DFT results

| Crystal | Space group | Method | Result |
|---|---|---|---|
| Sc₂MgPt₂ | Immm | DFT (r2SCAN) | plasma frequency 4.29 eV; Fermi velocity v_F (rms) 4.09 ×10⁵ m/s; ρλ 12.4 ×10⁻¹⁶ Ω m²; min. plasma freq. 2.91 eV; maximum Drude plasma frequency 5.94 eV; product of bulk resistivity and mean free path (ρ_0λ) along the optimal axis 7.16 ×10⁻¹⁶ Ω m² |
| C₈H₁₀O₄ | P1̄ | r2SCAN+rVV10 | electron mass in a direction 13° away from the perpendicular to the b–c plane 0.68 m_e; effective electron mass at 10° to the c direction 3.9 m_e; m_e* at 12° from the (010) plane normal 10 m_e |